Computed values

With PET-OMat-S (machine-learned potential), we obtain for LuZrSi2 (Amm2) (on the lattice of YLuSi2) an arithmetic mean of the Voigt and Reuss shear moduli of 55.69 GPa, a VRH-averaged elastic modulus E of 133.9 GPa, a νH of 0.202, a polycrystalline longitudinal sound velocity of 4.838 km/s, a polycrystalline transverse sound velocity of 2.955 km/s and a Debye temperature from elastic wave velocities of 352.2 K.
Calculations on Sc3SnN2 (P63/mmc) with DFT-PBEsol yield a N(E) within ~0.4 eV of EF of 0.248 states/eV per atom, an arithmetic mean of the Voigt and Reuss shear moduli of 99.89 GPa, a VRH-averaged elastic modulus E of 241.4 GPa, an elastic modulus C11 of 287.7 GPa, an elastic modulus C12 of 74.68 GPa and an elastic modulus C13 of 63.18 GPa.
With DFT-PBEsol, we obtain for FePd4 (I4/m) (spins parallel) a largest single-site spin moment (m_max) of 3.229 μB, a N(E) within ~0.4 eV of EF of 1.069 states/eV per atom and a spin polarization around the Fermi energy of -32.94 %.
Calculations on NaPbSeF (P4/nmm) with LDA+U yield a theoretical VBM–CBM gap of 1.41 eV.
With DFT-r2SCAN, we obtain for the Fe-Ir-Al compound FeIr2Al4 (I4/mmm) (on the lattice of FeCo2Al4) an elastic modulus C33 of 470.8 GPa, an elastic modulus C44 of 164.5 GPa, a largest single-site spin moment (m_max) of 0.083 μB, a νH of 0.277, a polycrystalline longitudinal sound velocity of 6.927 km/s and a polycrystalline transverse sound velocity of 3.847 km/s.
With PET-OMat-S (machine-learned potential), we obtain for CsMg3ZnBiAs2 (Pmm2) (remark: without LO-TO splitting) an ω_max(Γ) of 285 1/cm.
With DFT-r2SCAN, we obtain for Cd4SnSe2Te3 (R-3m) (on the lattice of Pb4SnSe2Te3) (remark: doubtful) a N(E) within ~0.2 eV of EF of 0.277 states/eV per atom.
With DFT-PBEsol, we obtain for the Ag-Cu compound Ag3Cu5 (P2/m) (-1.5% biaxial strain in the (001) plane) (remark: doubtful: the k-mesh, or the interpolation on it, may be too coarse) a N(E) within ~0.2 eV of EF of 0.288 states/eV per atom.
Calculations on the strontium lanthanum copper sulfide SrLaCuS3 (Cmcm) (+1.6% uniaxial strain along [010], other dimensions held) with DFT-PBEsol yield a strain energy of 1.082 meV per atom and a uniaxial stress (tension positive) of 1.076 GPa.
Calculations on NpB2C (R-3m) with DFT-r2SCAN (remark: doubtful: it includes the strain energy of another functional's geometry) yield a formation energy per atom of -0.51 eV atom⁻¹.
With DFT-PBEsol, we obtain for the niobium carbide Nb3C2 (P4/mbm) a bulk modulus of 278 GPa.
Calculations on ordered Zr0.75Hf0.25O2 (Pmm2) with DFT-HSE06 yield a theoretical VBM–CBM gap of 5.82 eV.
With DFT-r2SCAN, we obtain for CuCrO4 (Cmcm) an average nearest-neighbor distance of 1.710 angstrom, a minimum first-shell coordination distance d_min of O of 1.642 angstrom and a distance from oxygen to the furthest atom in its first coordination sphere of 1.698 angstrom.
With SevenNet-0 (machine-learned potential), we obtain for Nb2WTiO8 (Cmmm) (remark: without LO-TO splitting) an ω_max(Γ) of 567 1/cm.
With MS1, we obtain for the indium selenide In3Se (R-3m) a theoretical VBM–CBM gap of 0.00 eV.
With DFT-PBEsol, we obtain for Ba2HfOS3 (Immm) (+1% biaxial strain in the (001) plane) a strain energy of 2.766 meV per atom and a mean in-plane stress σ∥ (positive = tensile) of 1.915 GPa.
With vdW-DF-C09, we obtain for LaBi2O4Cl (P4/mmm) (+1% biaxial strain in the (001) plane) a harmonic mean of the directional hole effective masses of 1.066 mₑ.
With OFR2, we obtain for the Mn-Co-Al compound MnCo3Al2 (P4/mmm) a net magnetization of 0.71 μ_B/atom.
Calculations on Ta4C3P (R-3m) with DFT-r2SCAN yield a bulk modulus of 283 GPa.
Calculations on ordered Zn0.75Cd0.25SnAs1.5Sb0.5 (P1) with SCAN+rVV10 (remark: doubtful: it includes the strain energy of another functional's geometry) yield a formation energy per atom of -0.11 eV atom⁻¹.
Calculations on rubidium germanium trichloride (RbGeCl3) (Amm2) with DFT-r2SCAN yield a conduction-band effective mass of 0.22 mₑ.
Calculations on tetragonal BiOI (P4/nmm) with rVV10 yield a conduction-band effective mass of 0.25 mₑ.
With DFT (LDA), we obtain for the Mg-Rh-Pt compound Mg6Rh2Pt (P-3m1) a N(E) within ~0.2 eV of EF of 0.300 states/eV per atom.
Calculations on alpha-nickel(II) molybdate (C2/m) (+0.8% biaxial strain in the (001) plane) with HISS yield a net magnetization of 0.33 μ_B/atom.
Calculations on the barium copper titanium sulfide BaCu2TiS4 (I222) with DFT-r2SCAN yield a conduction-band effective mass of 1.02 mₑ.
With DFT-HSE06, we obtain for Zn2SnMg2Se5 (I4mm) (remark: doubtful: it includes the strain energy of another functional's geometry) a formation energy per atom of -0.80 eV atom⁻¹.
Calculations on Zr3Te2Se (C2/m) with r2SCAN+D3(BJ) yield a N(E) within ~0.4 eV of EF of 0.533 states/eV per atom.
Calculations on copper niobium selenide (Cu3NbSe4) (I-42m) with DFT-r2SCAN yield an elastic modulus C33 of 89.06 GPa, an elastic modulus C44 of 17.91 GPa, a νH of 0.396, a polycrystalline longitudinal sound velocity of 4.016 km/s, a polycrystalline transverse sound velocity of 1.667 km/s and a Debye temperature from elastic wave velocities of 201.0 K.
With DFT (LDA), we obtain for YInCO (P63mc) a theoretical VBM–CBM gap of 1.07 eV.
With WC+SOC, we obtain for the cesium copper phosphide CsCu2P (I41/amd) a theoretical Eg (direct) of 1.285 eV.
With SevenNet-0 (machine-learned potential), we obtain for the Rh-Fe compound Rh5Fe (P4/mmm) a formation energy per atom of 0.04 eV atom⁻¹.
With DFT-PBEsol, we obtain for Mg2Zn3SSe4 (R3m) a harmonic mean of the directional hole effective masses of 0.354 mₑ.